| compound | case | functional | remark | ionization potential [eV] |
|---|---|---|---|---|
| CrCl$_3$ | nanosheet | rSCAN | - | 7.5 |
| WMoS4 | sheet, +4% biaxial strain in its plane | HSE06@PBE | - | 5.8 |
| NbOBrI | nanosheet | HSE06@PBE | - | 5.6 |
| AsSbSeTe$_2$ | nanosheet, on the lattice of ScSbSeTe2 | DFT (r2SCAN) | doubtful | 5.8 |
| Ge$_3$Si$_3$P$_4$As$_2$ | nanosheet | HSE06@PBE | doubtful | 5.8 |
| CaHI | nanosheet | r2SCAN+D3(BJ)-ATM+SOC | - | 6.6 |
| CdI$_2$ | nanosheet | HSE06@PBE | - | 7.0 |
| Bi2Te2Se | sheet, +0.8% biaxial strain in its plane | PBE0@PBE | doubtful: the k-points may have missed a band edge, or a crossing of bands | 6.1 |